Calculated properties

[MACE-MPA-0 (machine-learned potential)] Y4PtAl3 in Pmm2, no. 25, biaxially strained by -4.5% in the (010) plane: mean atomic volume = 23.0 Å^3/atom
[HSE06 hybrid DFT] Ru2CoAl2 in I4/mmm: average DOS within approximately ±0.2 eV of the Fermi level = 0.249 states/eV per atom, spin polarization ratio near the Fermi energy = 12.15 %, max. atomic spin moment m_s = 2.445 μ_B
[DFT (PBEsol)] HfFe4Al in F-43m, no. 216, ferromagnetic alignment: mean atomic volume = 12.6 Å^3/atom
[HSE06 hybrid DFT] Cu2NiSn in P4/mmm, no. 123: frequency of the lowest Γ-point optical mode (negative values denote imaginary frequencies) = 116.8 cm⁻¹
[DFT (PBEsol)] WMo2TaO8 in P2/m, no. 10, sheared by +1.12% between the [100] and [001] axes: average DOS within approximately ±0.4 eV of the Fermi level = 0.416 states/eV per atom, strain energy E_s = 1.340 meV/atom, shear stress = 3.523 GPa
[HSE06 hybrid DFT] SrMg2V2O8 in R3m, no. 160: lattice parameter a = 5.637 Å, c = 17.64 Å, volumetric mass density = 3.756 g/cm^3, ⟨d_NN⟩ = 1.798 Å
[DFT (PBEsol)] Ge6S3Se2Te in Cm, no. 8, biaxially strained by +2.4% in the (001) plane: strain energy E_s = 8.901 meV/atom, average in-plane normal stress (+ tensile, − compressive) = 2.809 GPa
[HSE06 hybrid DFT] Tb3ZrP4 in Cmmm, no. 65: mean atomic volume = 21.6 Å^3/atom